DFT results

According to r2SCAN+rVV10, fcc copper(110) on top of α-Pt₂Si(101) has an ideal work of separation of 3.38 J/m², a shortest film–substrate distance of 2.36 Å and a Φ(Cu) − Φ(Pt₂Si) of -0.590 eV.
According to r2SCAN+rVV10, cubic magnesium ditelluride (100) on top of chalcopyrite copper aluminum ditelluride (110) has an ideal work of separation of 0.382 J/m², a shortest film–substrate distance of 2.56 Å and an interface dipole potential of -0.160 eV.
At the r2SCAN+rVV10 level, rhombohedral molybdenum disulfide (0001) on top of rhombohedral KDyS₂(0001) shows an ideal work of separation of 0.297 J/m², a shortest film–substrate distance of 3.22 Å and an interface dipole potential of 2.56 eV.
At the r2SCAN+rVV10 level, P-4m2 Ga2AsP(100) [zincblende (110)] on I-42d CuInSe2(110) shows an ideal work of separation of 1.46 J/m², a shortest film–substrate distance of 2.23 Å and an interface dipole potential of 0.00891 eV.
According to r2SCAN+rVV10, C2/m TaSb2(001) on P63mc CdS(11-20), fit 2 (remark: this method failed a lab check: work of separation) has an ideal work of separation of 1.58 J/m².
At the r2SCAN+rVV10 level, trigonal platinum diselenide (0001) on top of cubic Sr₃SnO(111) shows an ideal work of separation of 1.40 J/m², a shortest film–substrate distance of 3.12 Å and a Φ(PtSe₂) − Φ(Sr₃SnO) of 1.97 eV.
At the DFT-r2SCAN level, an amorphous SiO₂/HfO₂ stack with an oxide layer whose cations are 75% sodium and 25% niobium (remark: a learned potential made the glass) shows a V_t shift of -1.36 V, an added thickness of 1.99 Å and an excess energy per cation over the crystalline oxide of -1.06 eV.
According to r2SCAN+rVV10 with HSE06 band edges, cubic lead selenide (111) deposited on trigonal lanthanum oxide (0001) has a valence-band offset (PbSe minus La₂O₃) of 2.56 eV and a conduction-band offset (PbSe minus La₂O₃) of -2.41 eV.